First-principles data

formula  symmetry  theory  average C Bader charge [e]  average H Bader charge [e]  average O Bader charge [e]  average N Bader charge [e]
C20H24N2O10  P-1  r2SCAN+rVV10  0.38  0.29  -1.24  -1.14